Simulation summary

When rhombohedral Pb3SnBeTe5 (R3m, rhombohedral) is calculated with MACE-MPA-0 (machine-learned potential), the formation energy is -0.24 eV/atom.
When orthorhombic NaP3O4Br2 (Amm2, orthorhombic) is calculated with mTASK, the hole mass (harmonic mean over directions) is 0.735 m_e.
When rhombohedral Ti3MoN4 (R-3m, rhombohedral) ((0001) biaxial strain, ε = +3%) is calculated with rSCAN, the density of states within about 0.2 eV of the Fermi level is 0.494 states/eV per atom.
When monoclinic Sr2ZrIrO6 (C2/m, monoclinic) (P = 6 GPa) is calculated with r²SCAN, the volume is 12.7 Å³/atom.